Compound, Symmetry, Functional, Formation energy [eV atom⁻¹]
Ba3SrSn2RuO10, P4/nmm, DFT-r2SCAN, -2.39
MnN (manganese mononitride), P4/mmm, DFT-r2SCAN, -0.56